Computed values

[DFT-HSE06] CdRbAs in P63/mmc: calculated bandgap = 0.5 eV
[DFT-r2SCAN] LuDyS3 in R3: crystallographic density Dx = 5.64 g/cc